Simulation summary

Crystal & Space group & System & Functional & Remark & Result & experimental value \\
\hline
Cu₆InO₈ & Fm3̄m, cubic & C_{O} center, 12.5% C doping & HSE12 & - & electronic density of states near the Fermi level (within about 0.4 eV) 0.286 states/eV per atom & - \\
BeCu₂Cl₄ & I4̄2m, tetragonal & - & PET-OMAD-S (machine-learned potential) & - & ΔH_f -0.9 eV atom⁻¹ & - \\
In5Al & Fmmm & Ge substituting for Al, 1 in 4 & PET-MAD-S 1.6 (machine-learned potential) & doubtful & substitutional energy 0.2 eV & - \\
Au2Sb & P63/mmc & (11-20) surface, 4.2 Å film & r2SCAN+SOC & doubtful & work function Φ 4.8 eV & - \\
CsRbMnI₆ & F4̄3m, cubic & - & r2SCAN+rVV10 & - & magnetization M 0.3 μB/atom & - \\
Rh₂Co₅Ni & R3m, rhombohedral & - & SevenNet-0 (machine-learned potential) & without LO-TO splitting & top zone-centre optical mode 322 cm^-1 & - \\
(110) VCo₄Al₅ surface & P4/mmm, tetragonal & t_film = 5.9 Å & PBEsol & doubtful & electronic density of states near the Fermi level (within about 0.2 eV) 0.785 states/eV per atom; spin polarization near the Fermi level 0.10 %; largest on-site spin moment 1.230 Bohr magnetons & - \\
HfTi₂N₃ & P1̄, triclinic & Hf_{Ti}⁰ center (site 2 of 2), 24-atom cell, chemical potentials of the pure elements & r2SCAN & - & formation energy 0.2 eV & - \\
La₂PdAs₂ & P6₃/mmc, hexagonal & As_{Pd}⁰ center, 30-atom cell, chemical potentials of the pure elements & optB88-vdW & doubtful: it includes the strain energy of another functional's geometry & formation energy 1.4 eV & - \\
InBiSb & P6₃/mmc, hexagonal & - & LDA & - & electronic density of states near the Fermi level (within about 0.4 eV) 0.538 states/eV per atom & - \\
CdSe & P42/mnm & - & PBEsol & - & ΔH_f -0.5 eV atom⁻¹ & CdSe (wurtzite, P63mc): formation enthalpy = -34.6 kcal/mol (298 K) \\
In₄Bi₃SbS₈ & R3̄m, rhombohedral & - & MACE-MPA-0 (machine-learned potential) & - & shear modulus (VRH average) 19.28 GPa; Young's modulus (Voigt–Reuss–Hill average) 52.88 GPa; elastic stiffness c11 94.38 GPa; elastic stiffness c12 53.17 GPa; elastic stiffness c13 35.62 GPa; elastic stiffness c33 197.4 GPa & - \\
1T-calcium diiodide & - & sheet, 1L & r2SCAN+D3(BJ) & - & electron effective mass m* 0.64 m_0 & - \\
Fe4Co4Ni5 & I4/m & neutral Co vacancy, 26-atom cell & vdW-DF2 & - & electronic density of states near the Fermi level (within about 0.4 eV) 1.030 states/eV per atom; spin polarization near the Fermi level -54.00 %; net spin magnetisation per cell 38.19 Bohr magnetons; largest on-site spin moment 2.686 Bohr magnetons & - \\
MnFe₃Ni₄ & P2/m, monoclinic & V_{Fe}⁰ center (next to 3 Fe, 1 Mn and 8 Ni), 32-atom cell, chemical potentials of the pure elements & HSE06 & doubtful: it includes the strain energy of another functional's geometry & formation energy 1.3 eV & - \\
(110) Sc₃Ni₂Ga surface & P4/mmm, tetragonal & t_film = 11.2 Å & r2SCAN & - & work function Φ 3.6 eV & - \\
Rb2NbF2Br4 & C2/m & - & v2-sregTM & doubtful: a missing or small moment may come from starting with too little spin, or none & computed VBM–CBM gap 0.0 eV & - \\
ZrTi₆VN₄ & Amm2, orthorhombic & v_{N}⁰ center (next to 5 Ti and 1 V), 24-atom host supercell & TASK & - & electronic density of states near the Fermi level (within about 0.4 eV) 0.560 states/eV per atom & - \\
Au₃In₄ & I4̄3d, cubic & Ag_{Au} center, 1/12 substitution & r2SCAN & doubtful & electronic density of states near the Fermi level (within about 0.4 eV) 0.281 states/eV per atom & - \\
YAl3O6 & C2/c & (100) surface, 9.6 Å film & HSE06 & - & average nearest-neighbor distance 1.775 angstrom; film thickness measured between the outermost atomic centers 8.542 angstrom; shortest nearest-neighbor distance 1.654 angstrom & - \\
(010) Ge₆SiC surface & Cm, monoclinic & t_film = 7.5 Å & HISS & - & computed E_g (direct) 0.786 eV & - \\
Pt4NiCuAl9 & P1 & neutral Al vacancy (site 5 of 9), 45-atom cell, from the pure elements & PET-OMat-S (machine-learned potential) & - & formation energy 2.3 eV & - \\
Sc₄Au₃Sn & R3̄m, rhombohedral & Ge_{Sn} center, 1/4 substitution & r2SCAN & - & a-axis lattice constant 4.773 angstrom; lattice parameter c 24.45 angstrom; average nearest-neighbor distance at the 14-coordinate dopant site 3.222 angstrom; lattice volume change on a per-atom basis -1.472 % & - \\
Ti₅Se₈ & C2/m, monoclinic & V_{Se}⁰ center (site 1 of 3), Se-rich limit, 26-atom supercell & MACE-MPA-0 (machine-learned potential) & - & formation energy 2.8 eV & - \\
(110) CuBi₃O₆ surface & P2/m, monoclinic & t_film = 12.6 Å & MACE-MPA-0+D3(BJ) (machine-learned potential) & - & specific surface energy 0.6 J m-2 & - \\
Li₄Ca₃Si₂N₆ & C2/m, monoclinic & Li_{Ca}⁰ center (8-fold site), 30-atom host supercell & DSH & - & computed width of the largest electronic gap close to E_F 3.693 eV; computed HOMO-LUMO energy gap ΔE_HL 0.000 eV; net spin magnetisation per cell 1 Bohr magnetons; largest on-site spin moment 0.097 Bohr magnetons & - \\
NaPSe3 & C2/m & - & HSEsol & - & computed E_g (direct) 2.377 eV & - \\
Ir₄CuGa₃ & I4/mmm, tetragonal & Cu_{Ga}⁰ center (8-fold site), 32-atom host supercell & r2SCAN & - & mean radial shift ⟨Δr⟩ of the defect's first neighbours (negative if inward) 0.004 angstrom; max. displacement of host atoms 0.046 angstrom & - \\
Hf₃ZrS₅Se₃ & P3m1, trigonal & S_{Se}⁰ center (site 2 of 3), 36-atom cell, chemical potentials of the pure elements & r2SCAN+D3(BJ)-ATM & doubtful: it includes the strain energy of another functional's geometry & formation energy -0.5 eV & - \\
(112̄0) BaCoF₆ surface & R3̄m, rhombohedral & t_film = 10.9 Å & r2SCAN+rVV10 & - & largest on-site spin moment 3.470 Bohr magnetons & - \\
TaPt₃Se₈ & P3̄m1, trigonal & P_{Se} center (site 2 of 4), 1/24 substitution & r2SCAN+D3(BJ) & - & substitutional energy 0.7 eV & - \\
(010) Ba₂SrReO₆ surface & C2/m, monoclinic & t_film = 6.0 Å & HSE03 & doubtful: the average over energy may be far from the value at the Fermi level itself, and can even change the other way & electronic density of states near the Fermi level (within about 0.2 eV) 0.527 states/eV per atom & - \\